PBEsol gives a slab cut parallel to the (001) plane of MgHf₄N₅ (about 9 Å thick ({100} on the underlying cubic axes), with Zn for the outermost Mg) an electron work function of 2.13 eV.

r²SCAN gives Pt₅Pd₃(1 1 0) surface (P4/mmm) (9.8 Å film) an electron work function of 5.43 eV.

HSE06 predicts that a slab cut parallel to the (110) plane of Hf₂Au₃ (about 7 Å thick) has an electron work function of 4.42 eV.

HSE06 predicts that Mg₃HfNi₄(1 1 0) surface (P4/mmm) (4.3 Å film) has an electron work function of 3.62 eV.